formula & system & theory & remark & result \\
\hline
β-Si$_{3}$N$_{4}$(0001) terminated with 6.0 NH$_{2}$ and 6.0 NH groups per nm² & reaction N-H* + N-Sn(NMe2)3* → (N)2Sn(NMe2)2* + HNMe2 (later ligand exchange; following N-H* + Sn(NMe2)4 → N-Sn(NMe2)3* + HNMe2; the grafted Sn is bonded to one NH of the surface), 1.50 nm² supercell & HSE06-D3(BJ)//r²SCAN+rVV10 & r2SCAN+rVV10 missed its lab check on barriers; may be largely strain & activation energy E$_{a}$ 1.29 eV; back-reaction barrier from the surface-bound products 1.04 eV \\
α-cristobalite SiO2(101) with 4.9 Si-CH3 per nm² & etch step (*O)3Si(CH3) + HF(g) + NH3(g) → (*O)3SiF + CH4(g) + NH3(g) (HF replacing CH3, with NH3 as the proton's relay), 1.63 nm² cell & rev-vdW-DF2//r²SCAN+rVV10 & r2SCAN+rVV10 missed its lab check on barriers & barrier height ΔE‡ above the adsorbed pre-reaction complex 1.54 eV; transition state energy E$_{TS}$ referenced to the free reactants 0.60 eV; energy barrier for the back reaction from the adsorbed product complex 2.48 eV \\
Ge(100)-(2×1), with one F on each dimer atom & etch step (*Ge)2(*GeF)GeF + H2O(g) → (*Ge)2(*GeF)Ge(OH) + HF(g) (H2O replacing F), 1.28 nm² cell & r²SCAN+rVV10 & this method missed its lab check on barriers & barrier height ΔE‡ above the adsorbed pre-reaction complex 0.68 eV; transition state energy E$_{TS}$ referenced to the free reactants -0.08 eV; energy barrier for the back reaction from the adsorbed product complex 0.44 eV; ΔE$_{overall}$ (maximum of later-state minus earlier-state energy, incl. desorption) 0.90 eV \\
H-covered Si(110) with one adatom bound to each topmost Si & etch step (*Si)(*SiH)Si(OH)2 + H2O(g) + H2O(g) → (*Si)Si(OH)3 + *SiH2 + H2O(g) (H2O breaking the Si-Si chain bond, with a second H2O as the proton's relay; once the site has reacted with 1 H2O), 1.25 nm² surface cell & r²SCAN+rVV10 & this method missed its lab check on barriers & barrier height ΔE‡ above the adsorbed pre-reaction complex 1.86 eV; transition state energy E$_{TS}$ referenced to the free reactants 0.84 eV; energy barrier for the back reaction from the adsorbed product complex 1.34 eV \\